Task: estimate the r2SCAN+D3(BJ) result for Pt₂Sn₃Se₁₀ (P3̄m1).
Answer: formation enthalpy -0.44 eV/atom

Task: estimate the DFT-LDA result for MnCoHfSi2 (I-4m2).
Answer: DOS near EF (about ±0.2 eV) 0.715 states/eV per atom, GH 87.85 GPa, aggregate Young's modulus Y (VRH) 231.2 GPa, stiffness matrix element C11 290.3 GPa, stiffness matrix element C12 162.2 GPa and stiffness matrix element C13 168.7 GPa